First-principles data

r2SCAN+rVV10 run on a-As₂₄Sb₇Se₆₉ (remark: a learned potential made the glass; this method failed its lab check; its conductivities tend to be low) finished: Allen-Feldman thermal conductivity at 100 K = 0.129 W/(m K), Allen-Feldman thermal conductivity at 150 K = 0.136 W/(m K), Allen-Feldman thermal conductivity at 200 K = 0.139 W/(m K), Allen-Feldman thermal conductivity at 250 K = 0.140 W/(m K), Allen-Feldman thermal conductivity at 400 K = 0.142 W/(m K), Allen-Feldman thermal conductivity at 500 K = 0.143 W/(m K)